Calculated properties

1. SrPt3Be2 [P6/mmm]: phonons alone in r2SCAN, at 300 K electron mean free path λ at 300 K (r2SCAN) 14.8 nm
2. As<sub>3</sub>GeSc<sub>4</sub> [Pm-3m, No. 221]: phonons alone in r2SCAN, at 300 K electron mean free path λ at 300 K (r2SCAN) 13.6 nm
3. IrLiMgZn [F-43m, No. 216]: phonons alone in r2SCAN, at 300 K electron mean free path λ at 300 K (r2SCAN) 19.2 nm
4. BeHLaSi [P4/nmm, No. 129]: phonons alone in r2SCAN, at 300 K electron mean free path λ at 300 K (r2SCAN) 7.3 nm
5. NaO<sub>9</sub>Re<sub>3</sub> [P-3m1, No. 164]: phonons alone in r2SCAN, at 300 K electron mean free path λ at 300 K (r2SCAN) 20.6 nm
6. C<sub>6</sub>K<sub>2</sub>PtSb<sub>2</sub> [P-3m1, No. 164]: phonons alone in r2SCAN, at 300 K electron mean free path λ at 300 K (r2SCAN) 12.5 nm
7. Hf<sub>2</sub>O [P-3m1, No. 164]: phonons alone in r2SCAN, at 300 K electron mean free path λ at 300 K (r2SCAN) 8.6 nm
8. AgLi<sub>2</sub>Pd<sub>3</sub> [P-3m1, No. 164]: phonons alone in r2SCAN, at 300 K electron mean free path λ at 300 K (r2SCAN) 30.5 nm
9. NNaSr<sub>3</sub> [P6<sub>3</sub>/mmc, No. 194]: phonons alone in r2SCAN, at 300 K electron mean free path λ at 300 K (r2SCAN) 16.9 nm
10. Cu<sub>4</sub>KS<sub>3</sub> [P4/mmm, No. 123]: phonons alone in r2SCAN, at 300 K electron mean free path λ at 300 K (r2SCAN) 3.8 nm
11. In<sub>2</sub>Y [Cmmm, No. 65]: phonons alone in r2SCAN, at 300 K electron mean free path λ at 300 K (r2SCAN) 8.4 nm
12. CInZr<sub>2</sub> MAX phase [P6<sub>3</sub>/mmc, No. 194]: phonons alone in r2SCAN, at 300 K electron mean free path λ at 300 K (r2SCAN) 14.3 nm